First-principles data

Sr6AuN in C2/m, S substituting for N, 1 in 4 | DFT-r2SCAN | DOS within ~0.4 eV of E_F: 0.747 states/eV per atom
CrAu₆In in No. 123, neutral Au-on-In antisite (Au_In), 32-atom supercell | DFT-HSE06 (remark: not the ground state) | DOS within ~0.4 eV of E_F: 0.292 states/eV per atom | spin polarization ratio near the Fermi energy: 1.37 % | total spin moment per cell: 17.9 μ_B | largest single-site spin moment (m_max): 4.153 μ_B
GaAl₃N₃As in No. 156 | DFT (LDA) | DOS within ~0.4 eV of E_F: 0.126 states/eV per atom
A15 V₃Ge, Cu at the vanadium position (Cu_V), substitution level 1/24 | DFT-HSE06 | DOS within ~0.4 eV of E_F: 0.663 states/eV per atom
SrNiAl₂ in No. 166, Ga at the Al position (Ga_Al), substitution level 1/16 | BEEF-vdW | DOS within ~0.4 eV of E_F: 0.684 states/eV per atom
Sc₃O in No. 182, neutral interstitial N (Nᵢ), 24-atom supercell | DFT (LDA) | DOS within ~0.4 eV of E_F: 1.155 states/eV per atom
BaPd₃Ga₂ in No. 191 | DFT-HSE06 | DOS within ~0.4 eV of E_F: 0.245 states/eV per atom
Zr4Mo4CN7 in Pm, neutral Mo vacancy (site 1 of 4), 32-atom cell | DFT-PBEsol | DOS within ~0.4 eV of E_F: 0.346 states/eV per atom
MgLa₂Sn₉ in No. 123 | optB86b-vdW | DOS within ~0.4 eV of E_F: 0.520 states/eV per atom
Hf₃S₄Te₂ in No. 164, neutral interstitial H (Hᵢ), 36-atom supercell | N12 | DOS within ~0.4 eV of E_F: 0.264 states/eV per atom
Au₂Ag in No. 139, Li at the Ag position (Li_Ag), substitution level 1/9 | HISS | DOS within ~0.4 eV of E_F: 0.229 states/eV per atom
Ni₆CuIn₅ in No. 187, Ga at the In position (Ga_In) (site 2 of 4), substitution level 1/15 | DFT (LDA) | DOS within ~0.4 eV of E_F: 0.565 states/eV per atom
BaPt₂P₂ in No. 139, neutral Ba vacancy (V_Ba), 25-atom supercell | DFT-HSE06 | DOS within ~0.4 eV of E_F: 0.222 states/eV per atom
Au₁₂Ge in No. 204 | r2SCAN-L | DOS within ~0.4 eV of E_F: 0.333 states/eV per atom
SrHfIr₂Al in No. 119, Ta at the Hf position (Ta_Hf), substitution level 1/5 | r2SCAN+SOC | DOS within ~0.4 eV of E_F: 0.514 states/eV per atom
TiVO₃ in No. 1, Hf at the Ti position (Hf_Ti) (site 3 of 4), substitution level 1/8 | DFT-r2SCAN (remark: not the ground state) | DOS within ~0.4 eV of E_F: 0.338 states/eV per atom | spin polarization ratio near the Fermi energy: -1.95 % | total spin moment per cell: 16.21 μ_B | largest single-site spin moment (m_max): 1.925 μ_B